First-principles data

When V(Rh)^0 (site 1 of 2) in tetragonal NiRh3 (I4/mmm) (32-atom supercell, Rh-rich conditions) is calculated with r2SCAN, the E_f is 2.08 eV.
We ran SG4 on a (001)-oriented surface of monoclinic Ni3Pt4Ta2 (C2/m) (film 22.6 angstroms in thickness) and found that its work function Φ is 4.73 eV.
When a (11-20)-oriented surface of rhombohedral GaIn4Te3Se2 (R-3m) (film 6.3 angstroms in thickness) is calculated with r2SCAN, the near-Fermi-level density of states (DOS, window half-width ≈ 0.2 eV) is 0.234 states/eV per atom.
We ran HSE06+D3 on Al2InGaTe2Se2 (Pm) and found that its avg. distance from In to its 4 NNs is 2.776 angstrom and its avg. distance from Al to its 4 NNs is 2.557 angstrom.
We ran PET-MAD-S 1.6 (machine-learned potential) on V(N)^0 in orthorhombic Nb2CN (Cmc2_1) (vs. pure elements, 32 atoms/cell) and found that its E_f is 3.68 eV.
When Cl(Te) (5-fold site) in orthorhombic Sc3Te4 (Cmmm) (substitution level 1/16) is calculated with r²SCAN+SOC, the near-Fermi-level density of states (DOS, window half-width ≈ 0.4 eV) is 0.451 states/eV per atom.
When hexagonal IrLa (P6_3/mmc) is calculated with PBEsol, the formation energy from the elements is -0.63 eV/atom.
We ran PBEsol+D3(BJ) on Pb(Ga) in trigonal Al5Ga (P-3m1) (substitution level 1/4) (remark: doubtful: it includes the strain energy of another functional's geometry) and found that its substitution energy E_sub is 1.28 eV.
When As(P) in tetragonal Rh2CaP2 (I4/mmm) (x_As = 10%) is calculated with OFR2, the near-Fermi-level density of states (DOS, window half-width ≈ 0.4 eV) is 0.548 states/eV per atom.
When a (110)-oriented surface of orthorhombic PdNaKSe2 (Cmc2_1) (film 14.3 angstroms in thickness) is calculated with HISS, the ionization potential is 3.86 eV.
We ran r2SCAN on BaSrTa2N2O4 (Cm) and found that its ρ_calc is 8.303 g/cm^3, its avg. NN distance rNN is 2.174 angstrom, its lattice parameter along the a axis is 9.929 angstrom, its unit-cell edge length b is 5.780 angstrom, its lattice parameter c is 5.804 angstrom and its β (conventional cell) is 125.4 deg.
When a (111)-oriented surface of cubic PdSr2Ba6 (Fm-3m) (film 21.6 angstroms in thickness) is calculated with SevenNet-l3i5 (machine-learned potential), the specific surface energy is 0.00 J/m2.